Calculated properties

Crystal & Space group & System & Functional & Distance from the Mn atom to its nearest neighbour, S (charge 0) [Å] & Displacement of the Mn atom from the lattice site (charge 0) [Å] \\
\hline
molybdenite (MoS2) & P6_3/mmc, #194 & Mn substituting for Mo & r2SCAN+rVV10 & 2.29 & 0.12 \\